Simulation summary

With HSE06//r2SCAN+rVV10, we obtain for one Mo atom adsorbed on clean p(2×2)-reconstructed Si(100) with asymmetric dimers (remark: the same calculation in r2SCAN+rVV10 missed its lab check on barriers; it lies within the top layers, so is no ordinary adatom; probably depends on the cell's size; assumes that the spin changes freely along the path) a lowest hopping diffusion barrier of 1.004 eV. With rev-vdW-DF2, we obtain for the reaction IrCp(CO)2* + O* → Ir(cyclo[CCHCHCHCH])(CO)2* + OH* on Ir(111) a stretched C-H bond length in the TS geometry (bond breaking) of 1.34 Å, a H-O bond length in the transition state (forming bond) of 1.28 Å, a rigid-slab imaginary frequency at the first-order saddle point, given as a positive number of 1363 1/cm, a net Bader charge of the adsorbate at the transition state of -0.69 e and a zero-point energy correction to the forward activation energy of -0.14 eV. With r2SCAN on r2SCAN+rVV10 geometries, we obtain for a surface Ta atom (bonded to 5 N, and to O of the adsorbate; 0.6 Å below the adsorbate-free surface's top heavy atom; one of 2 alike) beside intact adsorbed acetic acid on clean, distorted cubic TaN(100) surface (0.65 nm⁻² coverage) (remark: the thin slab distorts; the surface is metastable, as it has a lower form; at best metastable, as a reacted form is lower) a ground-state q_Bader(Ta) of 1.82 e, a Bader atomic charge q(Ta) in the core-hole final state, hole charge counted of 1.33 e and a spread of initial-state Ta 4f7/2 binding-energy shifts over like sites (maximum minus minimum) of 0.07 eV. With RPBE-D3//r2SCAN+rVV10, we obtain for Mo(CO)6 adsorbed on hydroxylated monoclinic HfO2(-111), with 2.3 terminal OH, 2.3 bridging OH and 2.3 H2O per nm² (coverage 0.76 per nm², intact) (remark: not checked against measurements) an adsorption energy E_ads (negative = exothermic) of -0.48 eV.